Simulation summary

With transition-state theory on PBEsol, we obtain for a single Pb adatom on Rh(111) (remark: the same calculation in r2SCAN+rVV10 missed its lab check on barriers; only a scale, as the barrier is under 3 kT) a hop frequency per pathway in the easiest direction at 100 °C of 6.6e+10 s⁻¹, a hop frequency per pathway in the easiest direction at 250 °C of 1.4e+11 s⁻¹ and a hop frequency per pathway in the easiest direction at 400 °C of 2.1e+11 s⁻¹.
Calculations on the Cr monomer on monolayer WSe2 with transition-state theory on r2SCAN+rVV10 (remark: this method missed its lab check on barriers) yield a hop frequency per pathway in the easiest direction at 25 °C of 1.1e+10 s⁻¹, a hop frequency per pathway in the easiest direction at 100 °C of 3.5e+10 s⁻¹ and a hop frequency per pathway in the easiest direction at 250 °C of 1.3e+11 s⁻¹.